DFT results

PBEsol at r²SCAN's lattice run on diamond cubic Si (Fd-3m), oxygen–selenium defect pair (O_i–Se_Si), charge state 0, Cs symmetry finished: mean distance from O to 2 Si neighbours (for the defect's O, 64-site cell, one k-point) = 1.634 Å